Computed values

[HSE06 hybrid DFT] Y₄Au₃Li intermetallic (space group #123), +1.2% biaxial strain parallel to (001): theoretical VBM–CBM gap = 0.00 eV
[HSE06 hybrid DFT] Y₄Pt₃Pd intermetallic (space group #123): theoretical VBM–CBM gap = 0.00 eV
[HSE06 hybrid DFT] Pd₄Ni intermetallic (space group #139), uniaxial strain ε = +2% along [110]: theoretical VBM–CBM gap = 0.00 eV
[r2SCAN meta-GGA] VRh₃ intermetallic (space group #221), uniaxial strain ε = +0.75% along [111]: theoretical VBM–CBM gap = 0.00 eV